crystal & space group & system & theory & remark & result \\
\hline
intermetallic GdRu2Al10 & Cmcm & (110) slab & r2SCAN & - & surface energy γ 1.59 J/m² \\
thallium bismuth selenide & R-3m & - & perturbation theory (r²SCAN) & - & ε∞ (AMSET input) 16.6 \\
yttrium indium telluride Y3InTe2 & Immm & temperature: 300, mass of: Te, mass: 16.0 & Boltzmann equation in the hybrid HSE06, with Te's mass set to 16 & without scattering by electrons; metallic, and in good metals electrons carry most of the heat; the lattice part leaves out scattering by electrons, so may be too high & b-axis lattice thermal conductivity κ_lat at room temperature with mass substitution on one element (HSE06, phonon BTE) 23.68 W/m·K; c-axis κL at room temperature (HSE06, phonon BTE, one element's mass modified) 7.37 W/m·K \\
hafnium zirconium nitride HfZr2N4 & Cmcm & - & r²SCAN+rVV10 & - & E_f -1.85 eV atom⁻¹ \\
U2Ir3Ga & P63/mmc & - & r2SCAN & - & site magnetic moment (max.) 1.67 μB; saturation magnetisation μ_0M_s 0.43 T; unsigned degree of spin polarisation at EF 25 %; E(lowest non-FM order) − E(FM) 11 meV per magnetic atom \\
titanium silver carbide Ti2AgC & P63/mmc & - & Meep, on r²SCAN & - & WGP extinction ratio at 193 nm 19.6 dB; 193 nm transmittance as a wire-grid polarizer 31 % \\
Mn2FeTaO6 & R3 & - & r²SCAN+U & - & magnetic moment 0.00 Bohr magnetons per atom \\
rubidium palladium oxide Rb2PdO2 & Immm & - & r2SCAN & - & E_f -1.12 eV atom⁻¹ \\